First-principles data

## PdSiSe (space group Pca21), on the lattice of PdSiS
DFT (PBEsol) results
GH: 70.30 GPa
Hill-averaged Young's modulus: 187.7 GPa
VRH Poisson's ratio: 0.335
polycrystalline longitudinal sound velocity: 6.189 km/s
transverse elastic wave velocity in the polycrystal: 3.082 km/s

## K3Rb3H4Br2 (space group C2)
PET-MAD-S 1.6 (machine-learned potential) results
GH: 6.92 GPa
Hill-averaged Young's modulus: 17.72 GPa
VRH Poisson's ratio: 0.280
polycrystalline longitudinal sound velocity: 3.030 km/s
transverse elastic wave velocity in the polycrystal: 1.675 km/s
elastic-constant Debye temperature TD: 178.6 K

## MgCuGaTe3 (space group Cm), at the lattice parameters of MgCuInTe3
DFT (PBEsol) results
GH: 18.60 GPa
Hill-averaged Young's modulus: 47.37 GPa
VRH Poisson's ratio: 0.274
polycrystalline longitudinal sound velocity: 3.507 km/s
transverse elastic wave velocity in the polycrystal: 1.958 km/s

## Ti2VIr2CoAl2 (space group I-4)
PET-OMat-S (machine-learned potential) results
GH: 90.63 GPa
Hill-averaged Young's modulus: 232.5 GPa
ω_max(Γ) of the simulation cell: 384.8 cm-1
energy measured from that of the P-4m2 ordering with an unlike-pair fraction of 100%: 63.14 meV atom⁻¹
VRH Poisson's ratio: 0.283
polycrystalline longitudinal sound velocity: 5.615 km/s

## Ru4Ni3 (space group I4/mmm)
PET-OMat-S (machine-learned potential) results
GH: 123.4 GPa
Hill-averaged Young's modulus: 316.3 GPa
c11: 441.0 GPa
c12: 100.3 GPa
c13: 195.9 GPa
c33: 309.7 GPa

## HfRhPb (space group Pnma), at the lattice parameters of HfRhGe
PET-OMAD-S (machine-learned potential) results
GH: 58.03 GPa
Hill-averaged Young's modulus: 163.1 GPa
VRH Poisson's ratio: 0.405
polycrystalline longitudinal sound velocity: 4.645 km/s
transverse elastic wave velocity in the polycrystal: 1.858 km/s
elastic-constant Debye temperature TD: 248.2 K

## Rb3KBe2Pb2 (space group Pm)
PET-OMAD-S (machine-learned potential) results
GH: 6.33 GPa
Hill-averaged Young's modulus: 16.43 GPa
VRH Poisson's ratio: 0.298
polycrystalline longitudinal sound velocity: 2.281 km/s
transverse elastic wave velocity in the polycrystal: 1.223 km/s
elastic-constant Debye temperature TD: 123.5 K

## Cd2HgSe3 (space group P3m1)
PET-OMAD-S (machine-learned potential) results
GH: 14.61 GPa
Hill-averaged Young's modulus: 40.01 GPa
c11: 75.62 GPa
c12: 41.21 GPa
c13: 36.42 GPa
c33: 79.37 GPa

## NaBiTa2O6 (space group Fm-3m)
MACE-MPA-0 (machine-learned potential) results
GH: 71.84 GPa
Hill-averaged Young's modulus: 191.6 GPa
c11: 358.9 GPa
c12: 108.8 GPa
c44: 48.70 GPa
VRH Poisson's ratio: 0.334

## Ta2Ru5Co (space group P4/mmm)
PET-OMat-S (machine-learned potential) results
GH: 104.0 GPa
Hill-averaged Young's modulus: 275.6 GPa
c11: 345.4 GPa
c12: 208.8 GPa
c13: 228.8 GPa
c33: 334.1 GPa

## Nb2Mg (space group I4/mmm)
PET-OMAD-S (machine-learned potential) results
GH: 30.11 GPa
Hill-averaged Young's modulus: 81.04 GPa
c11: 134.2 GPa
c12: 118.0 GPa
c13: 53.32 GPa
c33: 105.2 GPa

## LiCoSi2O6 (space group R3)
CHGNet 0.3.0 (machine-learned potential) results
GH: 98.55 GPa
Hill-averaged Young's modulus: 253.3 GPa
c11: 337.8 GPa
c12: 135.8 GPa
c13: 122.8 GPa
c33: 331.0 GPa